First-principles data

compound; space group; theory; average distance from the Sb site to its 4 nearest neighbors [Å]
As2GaSb; Cm; PBEsol; 2.829
AlIn3N3Sb; Pm; PBEsol; 2.887
Ga2AlSbAs2; Cm; r²SCAN; 2.632